- FeNiCdZn (space group Pmm2): MACE-MPA-0 (machine-learned potential) energy of formation 0.16 eV/atom